## Mo5SiSb2 [I4/mcm], compare: mixture
PBEsol against the same mixture results
PBEsol decomposition energy ΔE_decomp (compound minus competing-phase mixture): 217 meV atom⁻¹

## Nd6Cu16Al7 [Fm-3m], compare: mixture
PBEsol against the same mixture results
PBEsol decomposition energy ΔE_decomp (compound minus competing-phase mixture): 27 meV atom⁻¹

## spinel MgRh2O4, compare: mixture
PBEsol against the same mixture results
PBEsol decomposition energy ΔE_decomp (compound minus competing-phase mixture): 19 meV atom⁻¹

## Ag3Te2 [P4/nmm], compare: mixture
PBEsol against the same mixture results
PBEsol decomposition energy ΔE_decomp (compound minus competing-phase mixture): 65 meV atom⁻¹